Cl2H5N (space group No. 44) by vdW-DF3-opt1 -> minimum optical phonon frequency ω_min at the Γ point (imaginary modes negative) 91.53 cm-1
CrTa3 (space group No. 123), +2% biaxial strain in the (100) plane by MS1 -> mean density of states in a window of roughly ±0.2 eV centred on E_F 1.093 states/eV per atom, average electron speed at the Fermi level 4.527 10⁵ m/s, energy difference ΔE with respect to the unstrained lattice 9.481 meV/atom, mean in-plane stress σ_∥ (positive = tensile) 5.076 GPa
S5TeZn6 (space group No. 8), +2% uniaxial strain along [010] by DFT-PBEsol -> energy difference ΔE with respect to the unstrained lattice 2.212 meV/atom, uniaxial stress σ (positive in tension) 1.714 GPa
Ni2Si2Yb (space group No. 139) by MACE-MPA-0 (machine-learned potential) -> volume 15 Å3/atom
In5Zn (space group No. 65) by DFT-r2SCAN -> mean density of states in a window of roughly ±0.2 eV centred on E_F 0.439 states/eV per atom, unscreened plasma energy averaged over polarisation directions 10.31 eV, direction-averaged resistivity scaling figure of merit (ρ_0λ) 7.074 10⁻¹⁶ Ω m²
Ag2Ni (space group No. 139) by DFT-PBEsol -> E_f 0.2 eV atom⁻¹
In5N6Sc (space group No. 157) by DFT (LDA) -> electron effective mass m* 0.12 mₑ
C3SiTiV (space group No. 156) by AM05 -> volume 11 Å3/atom
Nb4NiPd3Ta4 (space group No. 107), at 3 GPa by DFT-HSE06 -> mean density of states in a window of roughly ±0.4 eV centred on E_F 0.610 states/eV per atom
AlAs2In3Sb2 (space group No. 25), +2% uniaxial strain along [010] by GAM -> energy difference ΔE with respect to the unstrained lattice 2.470 meV/atom, uniaxial stress σ (positive in tension) 1.219 GPa
AlCTa2 (space group No. 160) by DFT-HSE06 -> minimum optical phonon frequency ω_min at the Γ point (imaginary modes negative) 140.6 cm-1
CoNiCu (space group P4mm) by HISS -> net magnetization 1.0 Bohr magnetons per atom
Rb2PtSe2 (space group Immm), +2.4% biaxial strain in the (100) plane by DFT-r2SCAN -> calculated E_g (direct) 1.832 eV
Na2Ga2O2SSe (space group Pm) by optB88-vdW -> directional harmonic mean hole mass ⟨1/m_h*⟩⁻¹ 0.691 mₑ
AlAsGa3Sb3 (space group No. 25), +1.2% biaxial strain in the (100) plane by SevenNet-0 (machine-learned potential) -> volume 29 Å3/atom
In6O12W (space group No. 148), +3% biaxial strain in the (0001) plane by r2SCAN+D3(BJ)-ATM (remark: without LO-TO splitting) -> maximum zone-center phonon frequency (no LO-TO splitting) 818 cm-1